First-principles data

formula, space group, functional, remark, result
La1 Sr5 Te6, No. 12, r²SCAN+rVV10, -, average Bader volume per Sr atom 20.6 Å^3; average Bader volume per La atom 24.8 Å^3; average Bader volume per Te atom 51.1 Å^3
barium fluorogermanate (BaGeF6), No. 225, r²SCAN, -, bulk-to-shear modulus ratio 2.93; speed of longitudinal sound waves 4.59 km s⁻¹; shear sound velocity 2.22 km s⁻¹; average acoustic velocity 2.50 km s⁻¹; Debye temp. 269 K; minimum phonon thermal conductivity 0.66 W m⁻¹ K⁻¹
Co3 Ir4 Rh2, No. 12, r²SCAN, -, volume 13 Å^3/atom
Pt1 Ti2 Zn1, No. 139, r²SCAN, -, volume 15 Å^3/atom
Ba4CrNb3O12, Im-3m, r²SCAN+U, -, intensity reflection coefficient at 450 nm 15 %; intensity reflection coefficient at 550 nm 10 %; intensity reflection coefficient at 633 nm 7 %; intensity reflection coefficient at 650 nm 6 %
La3Ru2Au, P4/mmm, r²SCAN, -, N(EF) with SOC 0.38 per eV per atom
gadolinium scandium oxide (GdScO3), No. 74, r²SCAN, -, average electron effective mass 23.00 m0
Cu1 Y1 Zn11, No. 12, r²SCAN, -, "plasma energy ħω_p 5.73 eV; root-mean-square Fermi velocity 8.94 ×10⁵ m/s; bulk resistivity × electron mean free path 14.1 ×10⁻¹⁶ Ω m²; ωp,min 5.12 eV; largest principal plasma frequency 6.77 eV; best-axis ρλ 10.8 ×10⁻¹⁶ Ω m²"
Al1 Co1 Y3, No. 12, r²SCAN, -, critical temperature for antiferromagnetic order 137 K; magnetic transition temperature (MFA) 319 K; Weiss temperature 247 K; bandwidth of spin-wave excitations 239 meV
Ca2 Ga5 Zn3, No. 115, r²SCAN, -, interband ε2 at 0.5 eV 32; interband ε2 at 0.75 eV 26; interband ε2 at 1 eV 28; interband ε2 at 1.25 eV 23; interband ε2 at 1.5 eV 16; interband ε2 at 2 eV 32
Mg2 Pt2 Rh1 Sc5, No. 127, r²SCAN, -, intensity reflection coefficient at 450 nm 49 %; intensity reflection coefficient at 550 nm 54 %; intensity reflection coefficient at 633 nm 54 %; intensity reflection coefficient at 650 nm 55 %
Ga3 La3 Pd8, No. 12, r²SCAN, -, real relative permittivity (n² − k²) at 633 nm -3.7; ε2 at 633 nm 16
C14H8N2O2, No. 14, r²SCAN+rVV10, -, CB effective mass me* at 15° from the a* direction 2.6 m0; me* (15° from [001]) 8.4 m0; b-axis electron effective mass 11 m0
Sc3MgZn8, R3m, r²SCAN, "metallic, and in good metals electrons carry most of the heat", bulk-to-shear modulus ratio 1.69; speed of longitudinal sound waves 5.22 km s⁻¹; shear sound velocity 3.00 km s⁻¹; average acoustic velocity 3.34 km s⁻¹; Debye temp. 391 K; minimum phonon thermal conductivity 0.97 W m⁻¹ K⁻¹
NaAgNpCl6, P-31c, r²SCAN+U, -, on-site magnetic moment m_Np 2.89 μB
La8 Pt2 Rh1 Ru1, No. 10, r²SCAN, -, dNN(La–Ru) 2.82 Å; dNN(La–Rh) 2.88 Å; dNN(La–Pt) 2.89 Å